We ran r2SCAN+rVV10 on Ba3Nb5O15 in P4/mbm and found that its net magnetization is 0.00 μB/atom.
When GdCo₂B₂C in I4/mmm is calculated with DFT-r2SCAN, the average volume per atom is 10.9 Å³ per atom.
We ran DFT-r2SCAN on the (1 0 0) Y₁₇Ir₆SbO₃₆ surface in P1 (remark: may be polar) and found that its surface formation energy is 1.36 J m-2.
We ran r2SCAN+U on MnFeSiO₅ in Pnnm and found that its bulk elastic modulus is 119 GPa.
We ran DFT-r2SCAN on Mn4FeGa in Cm and found that its density is 7.09 g/cc, its signed distance to the hull of all other phases (positive above) is 35 meV per atom, its cohesive energy per atom is 3.48 eV/atom and its DOS at the Fermi level is 0.42 per eV per atom.
We ran DFT-r2SCAN on the (1 0 1) Sc₅O₇ surface in C2/m and found that its surface formation energy is 1.28 J m-2.
When columbite MgNb₂O₆ (gap: HSE06, wavelength: 589, thickness: 500) is calculated with r2SCAN with independent particles and HSE06's gap, where absorption reaches 1 per μm, the photon energy at α = 1 × 10⁴ cm⁻¹ is 5.36 eV.
We ran r2SCAN+rVV10 on In₃BiTe in P3m1 and found that its density is 6.45 g/cc, its signed distance to the hull of all other phases (positive above) is 78 meV per atom, its cohesive energy per atom is 2.71 eV/atom and its DOS at the Fermi level is 0.15 per eV per atom.
When LiZn₂GaSe₄ in I4̄2m is calculated with r2SCAN+rVV10, the net magnetization is 0.00 μB/atom.
When K₂AgAs in Cmcm is calculated with DFT-r2SCAN, the lowest antisite pair formation energy is 1.84 eV.
When Sc₈TiN₆ in R3̄ is calculated with r2SCAN+rVV10, the formation energy per atom is -1.77 eV/atom.
We ran DFT-HSE06 on AlSiTe₃ in P3̄1m and found that its theoretical direct gap Eg^dir is 1.86 eV.
When Ta₄GaB in P4/nbm is calculated with DFT-r2SCAN, the elastic shear modulus is 155 GPa and the Young's modulus is 380 GPa.
We ran DFT-r2SCAN on SrNdCuS₃ in Pnma and found that its average volume per atom is 21.8 Å³ per atom.
We ran DFT-r2SCAN on the dilute limit of Au doping in theta-TaN in P6̄m2 and found that its ΔH_sol(Au on Ta site) is 4.46 eV, its enthalpy of solution of Au substituting for Ta at the solubility limit is 4.46 eV and its volume change per Au atom substituting for Ta is 3.5 Å³.
We ran DFT-r2SCAN on the (1 0 0) zircon ThGeO₄ surface and found that its ionisation energy is 7.29 eV.
When the dilute limit of Ga doping in V₄AlC₃ MAX phase in P6₃/mmc is calculated with DFT-r2SCAN, the ΔH_sol(Ga on C site) is 3.90 eV, the enthalpy of solution of Ga substituting for C at the solubility limit is 4.00 eV and the volume change per Ga atom substituting for C is 10.7 Å³.
When double perovskite Sr₂AlSbO₆ is calculated with DFT-r2SCAN (remark: no self-trapped carrier was found), the electron self-trapping energy is 0.00 eV and the EST (electron localised on a metal or metalloid) is 0.00 eV.
We ran DFT-r2SCAN on Sr₆P₃N in R3̄c and found that its r2SCAN high-frequency relative permittivity is 7.35.
When Ca₂NiAl₄Sn₂ in I4/mmm is calculated with DFT-r2SCAN, the formation energy per atom is -0.50 eV/atom.
We ran DFT-r2SCAN on a neutral O vacancy in α-NiMoO4 in C2/m (O-rich) and found that its formation energy is 4.35 eV.
We ran r2SCAN+rVV10 on the (0 0 1) Ag₂CdSiSe₄ surface in I4̄2m and found that its ionisation energy is 5.13 eV.
We ran HSE06, as a correction to r2SCAN+rVV10 on the (1 1 0) Na₂PdF₅ surface in C2/m (remark: about 0.3 eV less on a face of like energy) and found that its HSE06 ionisation potential (IP) is 7.59 eV.
When LuBi3O6 in Ia-3 is calculated with DFT-r2SCAN, the elastic shear modulus is 11 GPa and the Young's modulus is 31 GPa.
When FeB-type TiSi in Pnma is calculated with r2SCAN+rVV10, the net magnetization is 0.00 μB/atom.
We ran DFT-r2SCAN on Au8Sc7NbS16 in C2/m and found that its average volume per atom is 22.4 Å³ per atom.
We ran DFT-r2SCAN on Mn3Al5 in I4/mmm and found that its average vacancy-set energy is 0.95 eV.
We ran DFT-r2SCAN on Sc₃TlN in Pm3̄m and found that its density is 6.65 g/cc, its signed distance to the hull of all other phases (positive above) is -110 meV per atom, its cohesive energy per atom is 5.00 eV/atom and its DOS at the Fermi level is 0.46 per eV per atom.
We ran r2SCAN+rVV10 on Sc3OsC4 in Immm and found that its theoretical electronic band gap is 0.00 eV.
We ran the study of adsorption in HSE06 (starting from r2SCAN's structures) on the (010) surface of VAlB in Cmcm and found that its ΔE_O* (HSE06) is -1.269 eV.
We ran RPBE on the (111) surface of ScNi4Zn in F-43m and found that its hydrogen adsorption energy calculated with the RPBE functional is -0.59 eV, its sulfur adsorption energy calculated with the RPBE functional is -1.886 eV and its DFT-RPBE ΔΔE_ads(H − S) is 1.30 eV.
When the (10-11) surface of ZrMn6Ge6 in P6/mmm is calculated with RPBE, the surface formation energy is 1.36 J m-2.